First-principles data

formula, theory, remark, log10 of the rate per molecule in s⁻¹ under 100 Pa of the co-reactant (200 °C), log10 of the rate per molecule in s⁻¹ under 100 Pa of the co-reactant (300 °C), log10 of the rate per molecule in s⁻¹ under 100 Pa of the co-reactant (400 °C)
gas-phase reaction TaBr5 + HF → TaFBr4 + HBr, transition-state theory on ωB97M(2)//PBE0-D3(BJ), not checked against measurements; the reactants first form a complex; the barrier from the reactants' complex may be much higher, 2.3, 2.4, 2.5
the gas-phase reaction HfCp(NMe2)3 + H2O → Hf(NMe2)3(OH) + CpH, transition-state theory on CCSD(T)//PBE0-D3(BJ), not checked against measurements; the barrier from the reactants' complex may be much higher, -6.1, -4.7, -3.6